Computed values

| formula | system | method | remark | result |
|---|---|---|---|---|
| wurtzite AlN:Mg,Zr (12.5 cation% Mg, 12.5 cation% Zr, substituted only in every second basal plane) | Al36Mg6Zr6N48 supercell, cell relaxed to zero stress, no domain walls | DFT-LDA | the same calculation in r2SCAN+rVV10 missed its lab check | piezoelectric modulus d33 11.2 pm/V; piezoelectric modulus d31 -4.5 pm/V; piezoelectric modulus d15 -4.6 pm/V; effective d33,f of a film clamped by its substrate, along c 7.19 pm/V |
| polar orthorhombic (Pca21) ZrO2 with Dy on 6.25% of the cation sites and compensating vacancies on 1.56% of the O sites | stress-free, one quasi-random Zr30Dy2O63 cell, single domain, axis 1 the long one and 3 along the polarization as counted from fluorite | r²SCAN+rVV10 | not checked against measurements | piezoelectric modulus d33 -2.7 pm/V; piezoelectric modulus d31 -1.4 pm/V; piezoelectric modulus d32 -3.5 pm/V; piezoelectric modulus d15 -2.3 pm/V; piezoelectric modulus d24 8.7 pm/V; effective d33,f of a film clamped by its substrate, along c -4.25 pm/V |
| wurtzite GaN doped with Ge (18.8% of cation sites), charge-compensated by cation vacancies (6.25% of cation sites) | cell and ions relaxed to zero stress, one Ga36Ge9N48 SQS cell, single ferroelectric domain | hybrid DFT (HSE06) | the same calculation in r2SCAN+rVV10 missed its lab check | piezoelectric modulus d33 2.8 pm/V; piezoelectric modulus d31 -1.4 pm/V; piezoelectric modulus d15 -3.1 pm/V; effective d33,f of a film clamped by its substrate, along c 2.14 pm/V |
| Lu-doped wurtzite GaN with Lu on 50% of cation sites | cell and ions relaxed to zero stress, one Ga24Lu24N48 SQS cell, single ferroelectric domain | hybrid DFT (HSE06) | the same calculation in r2SCAN+rVV10 missed its lab check | piezoelectric modulus d33 32.1 pm/V; piezoelectric modulus d31 -12.5 pm/V; piezoelectric modulus d15 -2.3 pm/V; effective d33,f of a film clamped by its substrate, along c 14.11 pm/V |